First-principles data

Q: What does PBE0-D3(BJ) give for gaseous Co(MeCp)(C4H6) (C4H6: butadiene)?
A: The μ is 1.08 D, the E(HOMO) is -5.68 eV, the calculated E$_{gap}$ (HOMO-LUMO) is 5.33 eV, the zero-point energy (ZPE) is 528.9 kJ/mol, the standard molar entropy S°_m(298 K) is 415 J/(mol K) and the harmonic wavenumber of the strongest infrared band is 837 cm^-1.

Q: What does ωB97M-V without VV10//ωB97X-D3(BJ) give for gaseous PbCl (name: lead monochloride)?
A: The dipole moment μ is 3.62 D.

Task: estimate the PBE0-D3(BJ) result for gaseous [SnI4]2.
Answer: μ 0.04 D, E(HOMO) -7.76 eV, calculated E$_{gap}$ (HOMO-LUMO) 4.15 eV, zero-point energy (ZPE) 13.7 kJ/mol, standard molar entropy S°_m(298 K) 696 J/(mol K) and harmonic wavenumber of the strongest infrared band 221 cm^-1

Task: estimate the scalar-relativistic r2SCAN result for an isolated pair of neutral Sc and La atoms (lowest electronic state found, positive if the La end is positive).
Answer: dipole moment at a separation of 0.3 Å 1.40 D, dipole moment at a separation of 0.35 Å -0.40 D, dipole moment at a separation of 0.4 Å -1.71 D, dipole moment at a separation of 0.45 Å -0.23 D, dipole moment at a separation of 0.5 Å -0.29 D and dipole moment at a separation of 0.6 Å -1.26 D